DFT results

stibnite Sb2S3 [Pnma], interstitial B by r²SCAN+rVV10 with HSE06 band edges (remark: a lower state may be missing; such peaks were too low in GaN) -> emission peak if radiative (hole capture at charge +2) 0.79 eV
ordered GeSe₀.₂₅S₀.₇₅ [P1̄], point defect Ru_Ge, alloy with ordered site occupancy, 2i crystallographic site with 3 adjacent sulfur atoms, 2.44 Å away on average by r²SCAN+rVV10 with HSE06 band edges (remark: a charge may not be stable; such peaks were too low in GaN) -> emission peak if radiative (hole capture at charge -1) 0.61 eV
wurtzite BeO [P6₃mc], point defect Mgᵢ by r²SCAN with HSE06 band edges (remark: a lower state may be missing; the guest may have taken a host atom's site; the carriers may be the host's own; such peaks were too low in GaN) -> emission peak if radiative (hole capture at charge 0) 4.25 eV